DFT results

Crystal, Space group, Method, Remark, Mixing energy relative to MgBr2 and MgCl2 in the P-3m1 structure [meV/atom]
Mg2BrCl3, No. 8, PW91, doubtful: it includes the strain energy of another functional's geometry, 4.238